Calculated properties

Bi5Sn2Sr4 (P-1), V_Bi[0] (site 3 of 3), 33-atom supercell by PBEsol → electronic density of states near the Fermi level (within about 0.4 eV) 0.459 states/eV per atom
CoMnNbHf(110) surface (F-43m), 8.7 Å thick by r2SCAN+rVV10 → magnetization M 0.65 μB per atom
TiNb3CN3 (R3m), (11-20) surface, 7.7 Å film by SevenNet-0 (machine-learned potential) → specific surface energy 1.84 J m-2
Pd5Au2Te (I4/mmm), (100) surface, 8.1 Å film by PBEsol → specific surface energy 1.34 J m-2